Computed values

When a (1 0 0)-oriented Y₂Se₂Te surface (space group #71) (t_film = 8.4 Å) is calculated with WC (remark: doubtful: it includes the strain energy of another functional's geometry), the surface energy σ is 0.8 J m⁻². We ran SevenNet-0 (machine-learned potential) on GaTa₂C (space group #160) and found that its bulk modulus B is 174 GPa. We ran DFT-HSE06 on a (1 1 0)-oriented ordered NiGa₀.₈Al₀.₂ surface (space group #123) (t_film = 4.1 Å) and found that its E_vac − E_F is 4.8 eV. We ran DFT-PBEsol on a (1 0 0)-oriented YBO₂Se surface (space group #36) (t_film = 11.2 Å) and found that its CBM depth below vacuum is 2.5 eV.